We ran DFT (r2SCAN) on VLi2KS4 [I-42m] and found that its enthalpy of formation is -1.29 eV per atom.